Calculations on a KNaSmTaO₅(100) slab (P4/nmm) (5.7 Å thick film) with r2SCAN yield an ionization energy of 4.18 eV. With rMS-RPBEl, we obtain for a MgGeN₂(110) slab (I4̄2d) (6.6 Å thick film) an ionization energy of 5.12 eV. Calculations on a Rb₂H₂Te(010) slab (C2/c) (11.8 Å thick film) with PBEsol yield an ionization energy of 3.60 eV. Calculations on a K₂Ti₂O₅(010) slab (C2/m) (7.5 Å thick film) with PBEsol yield an ionization energy of 5.49 eV. With HSE06, we obtain for a PbBrI(110) slab (Pnma) (10.0 Å thick film) an ionization energy of 6.66 eV. Calculations on a bromine atom occupying a fluorine lattice site (Br_F) (site 1 of 3) in a sheet of In₃SeF₇ (1/21 substitution) with LDA (remark: doubtful) yield an ionization energy of 7.74 eV. With HSE03, we obtain for the (100) surface of VO2 (I4/m) (15.0 Å film) an ionization energy of 6.49 eV. Calculations on a KTlSe₂(101) slab (I4/mcm) (13.2 Å thick film) with HSE06 yield an ionization energy of 5.48 eV. Calculations on a vanadium atom occupying a titanium lattice site in a sheet of TiCl₂ (1/12 substitution) with HSE06 (remark: doubtful) yield an ionization energy of 4.63 eV. With PBEsol, we obtain for a KZnSb(112̄0) slab (P6₃/mmc) (9.0 Å thick film) an ionization energy of 3.96 eV. With HSE06, we obtain for the (100) surface of Mg2Cd3S5 (I-4m2) (8.2 Å film) an ionization energy of 6.77 eV. With HSEsol, we obtain for a KBr₂(010) slab (C2/m) (7.4 Å thick film) an ionization energy of 6.68 eV.